Calculations on P42/nmc Hf₀.₅Zr₀.₅O₂ containing 3.12 cation% La, 3.12 cation% Y and compensating vacancies on 1.56% of O sites (stress-free, one quasi-random Hf15Zr15LaYO63 cell) with r2SCAN+rVV10 (remark: the tetragonal cell is distorted, and is tetragonal only on average; the cell is held, and may deform if free) yield an effective IR-active phonon frequency of 206 cm⁻¹.

Calculations on the reaction Ru(tmm)(CO)3 → Ru(tmm)(CO)2* + CO (Ru(tmm)(CO)3 = tricarbonyl(trimethylenemethane)ruthenium) at a full inhibitor layer of acetylacetone (enol) (bound by Hacac + OH* → C5H7O2* + H2O; 3.1 per nm²), less one molecule per cell, on amorphous Ta₂O₅ film surface with an areal OH density of 4.7/nm² (1.27 nm² cell, gas at 10 Pa) with transition-state theory on HSE06-D3(BJ)//r2SCAN+rVV10 (remark: not checked against measurements; an unconfirmed saddle; one patch of a glass that a learned potential made; the slab has a lower form; with estimated vibrations) yield a log10 of the net turnover frequency in s⁻¹ at 150 °C, neglecting competing reactions of -8.8, a log10 of the net turnover frequency in s⁻¹ at 250 °C, neglecting competing reactions of -7.0 and a log10 of the net turnover frequency in s⁻¹ at 350 °C, neglecting competing reactions of -5.8.

With ωB97M-V//ωB97X-D3(BJ), we obtain for the abstraction reaction MoO₂F₂ + SiH₃ → MoO₂F + SiH₃F in the gas phase (remark: this method missed its lab check on transition metals' reaction enthalpies) a reaction enthalpy ΔH_r (298 K) of -91.1 kJ mol⁻¹, a Gibbs free energy change for the reaction at 100 °C and 1 bar of -96.9 kJ mol⁻¹, a Gibbs free energy change for the reaction at 200 °C and 1 bar of -98.1 kJ mol⁻¹, a Gibbs free energy change for the reaction at 300 °C and 1 bar of -99.2 kJ mol⁻¹ and a Gibbs free energy change for the reaction at 400 °C and 1 bar of -100.2 kJ mol⁻¹.

With HSE06, we obtain for Ti on C's site in C (Fd-3m) (in its lowest form at each charge) an E(1+/0) - E_VBM of 0.04 eV, a linear pressure coefficient of ε(+1/0) − E_VBM of 0 meV/GPa and a d[E_C − ε(+1/0)]/dP of 6 meV/GPa.